{"formula": "MoNi", "case": "(001) film, about 11 Å thick ({001} on the underlying tetragonal axes), with Nb for the outermost Mo", "xc": "WC", "magnetic moment [Bohr magnetons per atom]": 0.0}
{"formula": "FeMnSe2", "sg": "P-4m2", "case": "two-dimensional structure, 4-layer stack", "xc": "PBEsol", "magnetic moment [Bohr magnetons per atom]": 0.7}
{"formula": "VTiTa2O8", "sg": "Cm", "xc": "LDA", "magnetic moment [Bohr magnetons per atom]": 0.2}
{"formula": "MnCrTe2", "sg": "P4/mmm", "xc": "PBE", "magnetic moment [Bohr magnetons per atom]": 2.1}
{"formula": "AlCuCoW", "sg": "P4mm", "case": "(110) surface, d_slab = 5.9 Å", "xc": "LDA", "magnetic moment [Bohr magnetons per atom]": 0.1}
{"formula": "PtNi2", "sg": "P2/m", "case": "(001) surface, 18.8 Å film", "xc": "vdW-DF-cx", "magnetic moment [Bohr magnetons per atom]": 0.6}
{"formula": "Fe2As", "sg": "P4/nmm", "case": "(001) surface, d_slab = 11.5 Å", "xc": "LDA", "magnetic moment [Bohr magnetons per atom]": 1.1}
{"formula": "bcc Fe", "case": "(111) surface, d_slab = 4.0 Å", "xc": "PBE", "magnetic moment [Bohr magnetons per atom]": 2.7}
{"formula": "Zn2CuMn", "sg": "P4/mmm", "xc": "LDA", "magnetic moment [Bohr magnetons per atom]": 0.7}
{"formula": "Ge2NbTiO8", "sg": "C222", "xc": "PBEsol", "magnetic moment [Bohr magnetons per atom]": 0.1}
{"formula": "Heusler MnRh2Sn", "sg": "Fm-3m", "case": "(110) surface, 8.8 Å film", "xc": "PBEsol", "magnetic moment [Bohr magnetons per atom]": 1.1}
{"formula": "Cr2Se2Te", "sg": "R3m", "xc": "TPSS", "magnetic moment [Bohr magnetons per atom]": 1.2}
{"formula": "Os2CrFeSb6As2", "sg": "Cm", "xc": "PBEsol", "magnetic moment [Bohr magnetons per atom]": 0.2}
{"formula": "BiMnSbTe4", "sg": "R3m", "case": "two-dimensional structure, 2-layer stack", "xc": "LDA", "magnetic moment [Bohr magnetons per atom]": 0.7}
{"formula": "CrAgS2", "sg": "R3m", "xc": "PBE", "magnetic moment [Bohr magnetons per atom]": 0.8}
{"formula": "MgMnGe", "sg": "P4/nmm", "xc": "vdW-DF-C09", "magnetic moment [Bohr magnetons per atom]": 0.7}
{"formula": "Cu2Co", "sg": "P-3m1", "case": "(0001) surface, d_slab = 12.7 Å", "xc": "revPBE", "magnetic moment [Bohr magnetons per atom]": 0.5}
{"formula": "CuZnCd2Ge2O8", "sg": "Pm", "xc": "LDA", "magnetic moment [Bohr magnetons per atom]": 0.1}
{"formula": "LaMnRuSi2", "sg": "I-4m2", "case": "(100) surface, 6.1 Å film", "xc": "WC", "magnetic moment [Bohr magnetons per atom]": 0.6}
{"formula": "FeLaO3", "sg": "Pm-3m", "xc": "PBE", "magnetic moment [Bohr magnetons per atom]": 0.5, "observed": "FeLaO3 (orthorhombic perovskite, Pnma): saturation moment per atom = 0.0088 μB (single crystal, in a saturating field, weak ferromagnetic moment of canted antiferromagnet)"}
{"formula": "CoTi", "sg": "Pm-3m", "case": "(110) surface, d_slab = 12.5 Å", "xc": "PBEsol", "remark": "doubtful", "magnetic moment [Bohr magnetons per atom]": 0.1}
{"formula": "Fe2Ru", "sg": "Fmmm", "case": "(001) surface, d_slab = 6.2 Å", "xc": "PBE", "magnetic moment [Bohr magnetons per atom]": 2.1}
{"formula": "CrTe", "case": "slab model of the (10-10) surface, ~10 Å thick, outermost Te replaced by Se", "xc": "HSE06", "magnetic moment [Bohr magnetons per atom]": 2.0}
{"formula": "Cr3Si", "sg": "Fm-3m", "xc": "r2SCAN", "remark": "doubtful", "magnetic moment [Bohr magnetons per atom]": 0.5}
{"formula": "rock-salt CrN", "sg": "Fm-3m", "xc": "revPBE", "remark": "not the ground state", "magnetic moment [Bohr magnetons per atom]": 1.1}
{"formula": "FeMnSSe", "sg": "R3m", "case": "(11-20) surface, 7.0 Å film", "xc": "PBEsol", "remark": "doubtful", "magnetic moment [Bohr magnetons per atom]": 1.0}
{"formula": "FeMn", "sg": "Pm-3m", "case": "(110) surface, d_slab = 3.9 Å", "xc": "PBEsol", "remark": "doubtful", "magnetic moment [Bohr magnetons per atom]": 0.7}
{"formula": "ZnMnBr4", "sg": "P2/m", "xc": "LDA", "magnetic moment [Bohr magnetons per atom]": 0.8}
{"formula": "MoVNb2O6", "sg": "R3", "xc": "PBEsol", "magnetic moment [Bohr magnetons per atom]": 0.2}
{"formula": "NiLiO2", "sg": "C2/m", "case": "(100) surface, d_slab = 7.1 Å", "xc": "LDA", "magnetic moment [Bohr magnetons per atom]": 0.2}
{"formula": "Cr2Ti3N5", "sg": "C2/m", "case": "(100) surface, d_slab = 4.3 Å", "xc": "PBEsol", "magnetic moment [Bohr magnetons per atom]": 0.1}
{"formula": "TiMnI6", "sg": "R3", "xc": "rev-vdW-DF2", "magnetic moment [Bohr magnetons per atom]": 0.6}